Computed values

rhombohedral CoSn in R3̄m was studied in r2SCAN, where its bulk modulus equals 51 GPa.
Within r2SCAN+DMFT on the frontier bands at 600 K, tetragonal Tm₂Cr₂O₇ in I4₁/a (bands: r2scan, kelvin: 600) (remark: 4f moments left out) is found to have an instantaneous local moment along one axis by DMFT on the frontier bands of 1.99 μB.
Measurements on TiAs (P63/mmc) find a formation enthalpy of -149.7 kJ/mol. Within r2SCAN+rVV10, cubic TiAs in Fm3̄m is found to have an energy of formation of -0.98 eV per atom.
Within r2SCAN+rVV10, AgNbSiS4 in Pm is found to have a theoretical band gap of 0.00 eV.
Within r2SCAN, orthorhombic K₃OsNb₂O₆(BO₃)₂ in Amm2 is found to have a net moment of 0.00 μB per atom.
a (100)-oriented orthorhombic Ta₃₀Ir₇Cu₃ surface in Pmmm was studied in r2SCAN, where its surface energy equals 2.94 J/m².
Within r2SCAN+rVV10, LaBiRuO5 in Pnma is found to have a net moment of 0.00 μB per atom.
monoclinic FeCoGe₂ in C2/m was studied in r2SCAN, where its largest atomic moment equals 2.66 μB, its magnetisation equals 0.00 T, its size of the spin polarisation at Fermi level equals 0.00 % and its lead of parallel spins over the best other order equals -73 meV per magnetic atom.
orthorhombic FeSiN₂ in Pna2₁ (element: Fe) was studied in r2SCAN+U+V, where its mean U by linear response in r2SCAN equals 6.66 eV and its mean V to the ligands by linear response in r2SCAN equals 0.78 eV.
Within r2SCAN+U, hexagonal CuFeSc₂O₅ in P6₃/mmc is found to have a bulk modulus of 174 GPa.
triclinic CuHfSnO₅ in P1 was studied in r2SCAN+rVV10, where its energy of formation equals -2.34 eV per atom.
rhombohedral ordered In₀.₅Ga₂.₅N₂ in R3m was studied in r2SCAN, where its energy of formation equals -0.40 eV per atom.